Computed values

1. Li2RbPSe4 (I-42m): r2SCAN hole mass (harmonic mean over directions) 2.138 m_e, highest zone-centre vibration of the computed cell 424.3 cm⁻¹
2. LiTlZrF6 (P312): r2SCAN hole mass (harmonic mean over directions) 1.485 m_e
3. Cd5ZnS3Se3 (R3): PBEsol hole mass (harmonic mean over directions) 0.236 m_e
4. In2Al2PSb3 (P-4m2): r2SCAN+SOC hole mass (harmonic mean over directions) 0.127 m_e
5. Cd2SnS4 (I-42m): TASK hole mass (harmonic mean over directions) 1.007 m_e
6. LuScSe2O6F2 (Pm): mTASK (remark: doubtful) hole mass (harmonic mean over directions) 2.236 m_e
7. LiTaPtHg (F-43m): PBEsol hole mass (harmonic mean over directions) 0.406 m_e, shear modulus (Hill average) 56.10 GPa, Young's modulus (Hill average) 151.8 GPa, elastic constant C11 203.0 GPa, elastic constant C12 157.0 GPa
8. Ba4BiSbO8 (Cmmm): r2SCAN hole mass (harmonic mean over directions) 1.018 m_e
9. LiAg2NbSe4 (P-42m): LDA (remark: doubtful) hole mass (harmonic mean over directions) 0.675 m_e
10. AlB2P2As (Imm2): rSCAN hole mass (harmonic mean over directions) 0.274 m_e
11. Mg6SeS5 (P-62m): r2SCAN+D4 hole mass (harmonic mean over directions) 0.592 m_e, highest zone-centre vibration of the computed cell 414.1 cm⁻¹, energy of mixing from MgSe and MgS in the P63/mmc structure 7.026 meV/atom
12. Rb3LuCl6 (R-3): r2SCAN+D3(BJ)-ATM (remark: doubtful) hole mass (harmonic mean over directions) 1.636 m_e
13. ScIn2AlN4 (R-3m): r2SCAN hole mass (harmonic mean over directions) 0.593 m_e
14. Mg3Cd3Se5Te (P3m1): r2SCAN hole mass (harmonic mean over directions) 0.374 m_e
15. Bi4Se4Br3Cl (Cm): TASK hole mass (harmonic mean over directions) 1.410 m_e
16. MgZn3Se2STe (Pm): LDA hole mass (harmonic mean over directions) 0.245 m_e
17. In2GaAlP3Sb (Cm): HISS hole mass (harmonic mean over directions) 0.218 m_e, highest zone-centre vibration of the computed cell 397.9 cm⁻¹, energy of mixing from In3AlP3Sb and Ga3AlP3Sb in the R3m structure 13.05 meV/atom
18. MgCd4O5 (I-4): PBEsol (remark: doubtful: the gap is so narrow that the bands may be inverted) hole mass (harmonic mean over directions) 0.201 m_e
19. GaAsO3 (R3m): PBEsol hole mass (harmonic mean over directions) 1.567 m_e, elastic constant C11 218.5 GPa, elastic constant C12 125.5 GPa, elastic constant C13 33.34 GPa, elastic constant C33 131.6 GPa
20. Sr2OsO6 (P-3): PBEsol (remark: doubtful) hole mass (harmonic mean over directions) 1.863 m_e
21. Ba4AsBrCl4 (Cm): r2SCAN (remark: doubtful) hole mass (harmonic mean over directions) 2.828 m_e
22. Al2S2Se (I41md): r2SCAN hole mass (harmonic mean over directions) 1.922 m_e
23. MgAl2GeN4 (I-42m): LDA (remark: doubtful) hole mass (harmonic mean over directions) 0.730 m_e
24. In5P2As3 (I-4m2): r2SCAN+D3(BJ) hole mass (harmonic mean over directions) 0.095 m_e